Calculated properties

Formula; Case; Method; Remark; log10(net TOF / s⁻¹) at 150 °C, without competing reactions; log10(net TOF / s⁻¹) at 250 °C, without competing reactions; log10(net TOF / s⁻¹) at 350 °C, without competing reactions; log10(net TOF / s⁻¹) at 450 °C, without competing reactions
amorphous SiO2 with 4.1 OH per 100 Å² of surface; reaction O-H* + HfCp(OMe)3 → O-Hf(C5H5)(OMe)2* + MeOH (HfCp(OMe)3 = (cyclopentadienyl)trimethoxohafnium), 1.45 nm² surface unit cell, gas-phase pressure of 10 Pa; transition-state theory on optB88-vdW//r2SCAN+rVV10; "r2SCAN+rVV10 missed its lab check on sticking probabilities; one patch of a glass that a learned potential made; the slab has a lower form"; 4.1; 4.1; 4.0; 3.2